Simulation summary

A C atom (in C4H12N2Si; bonded to 3 H and N; one of 4 alike) of reacted SiH2(NMe2)2 (split into C4H12N2Si (on Rh) and 2 × H (on Rh)) on adsorbate-free Rh (111) facet (adsorbate coverage of 1.01 per nm²) was studied in RPBE ΔSCF on r2SCAN+rVV10 geometries (remark: not checked against measurements; other products may be lower; the hole is probably overscreened in this small cell; a charge-transfer final state, so the main line may lie higher), where its core-level C 1s binding-energy shift (relative to C bonded to 3 H and N in gaseous SiH2(NMe2)2, after adding the adsorbate-free surface's work function) equals -0.06 eV.
A C atom (bonded to H, O and 2 C; C-O 1.43 Å, C-C 1.52 Å; one of 3 alike) of intact adsorbed Ti(OiPr)4 on surface-hydroxylated (0001) α-Al₂O₃ (areal density of bridging OH = 15.3 nm⁻²) (adsorbate coverage of 0.73 per nm²) was studied in r2SCAN ΔSCF on r2SCAN+rVV10 geometries (remark: not checked against measurements), where its core-level C 1s binding-energy shift (relative to C bonded to H, O and 2 C in gaseous Ti(OiPr)4) equals -0.70 eV, its initial-state part of the C 1s shift (relative to C bonded to H, O and 2 C in gaseous Ti(OiPr)4) equals 0.11 eV and its final-state (screening) part of the C 1s shift (relative to C bonded to H, O and 2 C in gaseous Ti(OiPr)4) equals -0.81 eV.